Computed values

Task: estimate the PW6B95-D3(BJ)//ωB97X-D3(BJ) result for the protonolysis reaction Sn(CH3)4(g) + HBr(g) → Sn(CH3)3Br(g) + CH4(g).
Answer: reaction enthalpy at 298 K -148.4 kJ/mol

Task: estimate the r2SCAN meta-GGA result for MgZnO2 (Pmc21) with Cl on 3.12% of the O sites (1.3×10²¹ cm⁻³) (ordered alloy, periodic array of neutral dopants, site beside 2 Mg and 2 Zn, at the undoped r2SCAN lattice, site symmetry m) (remark: the same calculation in HSE06 missed its lab check; another form is close in energy, and other methods may prefer it).
Answer: change from spin-orbit coupling in the optical effective mass (undoped host with as many electrons in rigid bands) 0.0 %